With r2SCAN meta-GGA, we obtain for Zn incorporated on the Al sublattice (Zn_Al) in intermetallic NbCo4Al (space group F-43m) (substituted fraction x = 1/4) an electronic density of states near the Fermi level (within about 0.4 eV) of 0.954 states/eV per atom, a degree of spin polarisation around EF of -46.50 %, a total magnetic moment per cell of 23.3 μB and a max. atomic spin moment ms of 1.735 μB.
Calculations on Ti incorporated on the Mn sublattice (Ti_Mn) in manganese(III) orthophosphate (space group Pnma) (with 12.5% titanium) with r2SCAN meta-GGA (remark: not the ground state) yield a total magnetic moment per cell of 29 μB and a max. atomic spin moment ms of 3.768 μB.
With PET-OMat-S (machine-learned potential), we obtain for intermetallic Rh3Ni2Pt2 (space group Cmcm) a formation energy of -0.02 eV/atom.
Calculations on lead chloride (PbCl3) (space group Fm-3m) with DFT-LDA yield a formation energy of -0.88 eV/atom.
With GGA-PBEsol, we obtain for Sb incorporated on the Se sublattice (Sb_Se) (site 1 of 2) in ordered CdS0.25Se0.75 (space group Pmn21) (substituted fraction x = 1/12) a total magnetic moment per cell of 0.925 μB and a max. atomic spin moment ms of 0.233 μB.
Calculations on scandium iron aluminum germanide (Sc2FeAl4Ge2) (space group I4/mmm) with N12-SX yield a calculated bandgap of 0.00 eV.
Calculations on Zr2InN (space group R-3m) with PET-MAD-S 1.6 (machine-learned potential) yield a mean atomic volume of 17.5 Å³/atom.
Calculations on a (11-20)-oriented surface of ordered Mg0.25Hg0.75Se0.25Te0.75 (space group R3m) (d_slab = 4.5 Å) with r2SCAN meta-GGA yield a surface energy σ of 0.17 J/m².
With PBEsol+DMFT, we obtain for Cr incorporated on the Fe sublattice (Cr_Fe) in intermetallic FePd3 (space group P63/mmc) (substituted fraction x = 1/6) a largest lasting magnetic moment of any d shell in the paramagnetic regime of 4.053 μB and a largest equal-time local magnetic moment of any d shell of 4.191 μB.
With r2SCAN+SOC, we obtain for the (110) surface of Ta2VW3 (space group P4/mmm) (8.9 Å film) an electronic density of states near the Fermi level (within about 0.2 eV) of 0.863 states/eV per atom.
Calculations on Ba5La3S8 (space group R-3m) with WC yield an electronic density of states near the Fermi level (within about 0.4 eV) of 0.330 states/eV per atom.
With DFT-LDA, we obtain for titanium manganese chromium oxide (TiMnCrO6) (space group P312) (remark: not the ground state) a total magnetic moment per atom of 0.56 μB/atom.
With r2SCAN meta-GGA, we obtain for the (10-10) surface of K5CuSb2 (space group R-3m) (5.1 Å film) an IP of 1.83 eV.
Calculations on NbSi3C4 (space group Pm) with optB88-vdW yield an electronic density of states near the Fermi level (within about 0.4 eV) of 0.212 states/eV per atom.
Calculations on monoclinic aluminum orthoniobate with WC yield a calculated widest DOS gap near the Fermi level EF of 3.673 eV and a calculated highest occupied to lowest unoccupied eigenvalue gap of 3.673 eV.
Calculations on a neutral Cd-on-Hg antisite (site 2 of 3) in CdHgSe2 (space group P3m1) (36-atom cell, from the pure elements) with PET-MAD-S 1.6 (machine-learned potential) yield an E_form of -1.02 eV.
With GGA-PBEsol, we obtain for neutral Pd on the Al site (Pd_Al) in intermetallic NbPd5Al (space group P4/mmm) (28-site supercell) an electronic density of states near the Fermi level (within about 0.4 eV) of 0.292 states/eV per atom.
With r2SCAN+D3(BJ), we obtain for SnSiS2Se2 (space group P1) a mean atomic volume of 22.2 Å³/atom.
With DFT-LDA, we obtain for a (110)-oriented surface of intermetallic MgZr2Mo (space group P4/mmm) (d_slab = 4.8 Å) an electronic density of states near the Fermi level (within about 0.2 eV) of 1.009 states/eV per atom.
With vdW-DF2, we obtain for the (10-10) surface of Li2IrSi3 (space group P63/mmc) (4.3 Å film) an E_vac − EF of 4.19 eV.
Calculations on In incorporated on the Hg sublattice (In_Hg) (site 2 of 2) in ordered Cd0.2Hg0.8Te (space group Cm) (substituted fraction x = 1/12) with GGA-PBEsol yield a calculated highest occupied to lowest unoccupied eigenvalue gap of 0.000 eV.
With r2SCAN meta-GGA, we obtain for Ba2CdAsP (space group Ima2) a calculated bandgap of 1.06 eV.
With HSE06 hybrid DFT, we obtain for intermetallic Cr2Co2NiPt3 (space group Fmmm) (remark: doubtful: the cell isn't fully relaxed) a polycrystalline longitudinal sound velocity of 4.141 km s⁻¹, a transverse wave speed cT in a polycrystalline solid of 1.809 km s⁻¹ and a θD from the mean sound velocity of 251.5 K.
With HSEsol+SOC, we obtain for the (010) surface of TeO2 (space group Fdd2) (7.9 Å film) an IP of 7.16 eV.